{"compound": "Mo2PtAg", "space_group": "#25", "method": "DFT-PBEsol", "Poisson's ratio (Hill average)": 0.323, "longitudinal speed of sound in a polycrystal [km/s]": 5.339, "transverse speed of sound in a polycrystal [km/s]": 2.728, "elastic Debye temperature [K]": 367.0}
{"compound": "Ta3Ru", "space_group": "#223", "method": "DFT-r2SCAN", "Poisson's ratio (Hill average)": 0.317, "longitudinal speed of sound in a polycrystal [km/s]": 4.905, "transverse speed of sound in a polycrystal [km/s]": 2.537, "elastic Debye temperature [K]": 329.0}
{"compound": "Mo3Rh", "space_group": "#223", "method": "DFT-HSE06", "Poisson's ratio (Hill average)": 0.332, "longitudinal speed of sound in a polycrystal [km/s]": 6.339, "transverse speed of sound in a polycrystal [km/s]": 3.177, "elastic Debye temperature [K]": 430.7}
{"compound": "B3 beryllium selenide", "method": "DFT (LDA)", "Poisson's ratio (Hill average)": 0.226, "longitudinal speed of sound in a polycrystal [km/s]": 5.989, "transverse speed of sound in a polycrystal [km/s]": 3.563, "elastic Debye temperature [K]": 461.2}